GeO4Sn in P2/c, neutral V_O (next to 1 Ge and 2 Sn), 24-atom cell, from the pure elements
functional: LDA
remark: doubtful: it includes the strain energy of another functional's geometry
formation energy: 4.39 eV

AsGaInP in R3m, (11-20)-oriented surface, 8.3 Å film
functional: LDA
electron affinity: 4.26 eV

KLaTiO4 in P4/nmm, (100) surface, 5.7 Å film
functional: r2SCAN
surface energy: 1.02 J/m2

intermetallic In2Bi in P6_3/mmc, (10-10)-oriented surface, 9.5 Å film
functional: LDA
work function: 4.19 eV

orthorhombic ZnGeN2 in Pna21, (010) surface, 6.5 Å film
functional: PBE
ionization energy: 5.95 eV

Ca2NF in R-3m, neutral Ca vacancy, 28-atom cell, from the pure elements
functional: PBE
formation energy: 4.38 eV

In2PAs in R3m
functional: r2SCAN
calculated widest gap near the Fermi level: 0.443 eV
calculated gap between filled and empty levels: 0.443 eV

sodium cobalt fluoride NaCoF4 in Cmmm, O_F (next to 1 Co), 12.5% O
functional: HSE06
calculated gap between filled and empty levels: 3.614 eV
net spin moment of the cell: 7 μB
largest spin moment on one atom: 3.294 μB